First-principles data

LiGdUF8 (I-4) / r2SCAN+U / Gd-site μ$_{spin}$ magnitude (incl. SOC): 6.82 Bohr magnetons / U-site μ$_{spin}$ magnitude (incl. SOC): 1.59 Bohr magnetons / total spin magnetic moment with spin-orbit coupling: 5.08 μB per formula unit